DFT results

According to HSE06 on r2SCAN geometries, a Ga atom (bonded to 4 O; 3.77 Å from the defect) at an O vacancy holding two H (charge +2; as one H on metal and a hydroxyl; the missing O was bonded to 2 In and 1 Zn; nearest metals In at 1.9 Å, Zn at 2.3 Å, In at 2.6 Å, Ga at 2.9 Å and Ga at 3.3 Å) in amorphous In-Ga-Zn-O (In:Ga:Zn = 3:2:1) (remark: such values missed their lab check; a learned potential made the glass) has a ⁷¹Ga quadrupole coupling constant (C_Q) of -16.1 MHz.
At the r2SCAN+rVV10 level, the reaction RuO4 → RuO3* + O* at a full inhibitor layer of pivalic acid (bound by tBuCOOH → C5H9O2* + ½ H2; 3.9 per nm²) on bare TiN(100) (1.78 nm² cell) (remark: not checked against measurements; from a constrained structure, not a true saddle; the reference layer relaxed to a lower form; the top may be a constrained point on the way into the layer) shows a ΔETS (vs. separated reactants) of 0.13 eV and a shift of the transition-state energy by the inhibitor, inhibited less uninhibited surface, each at its best site of 7.12 eV.